DFT results

With HSE06 on r2SCAN geometries, we obtain for an O atom (bonded to 1 In and 2 Ga; 2.96 Å from the defect) at an O vacancy holding one H (charge +1; as H on metal; the missing O was bonded to 2 In, 1 Ga and 1 Zn; nearest metals Ga at 1.8 Å, Zn at 2.2 Å, In at 2.6 Å, In at 2.8 Å and Ga at 3.3 Å) in amorphous InGaZnO4 (cooled at 270 K/ps) (remark: such values missed their lab check; a learned potential made the glass) a ¹⁷O quadrupolar coupling constant C_Q of 5.85 MHz.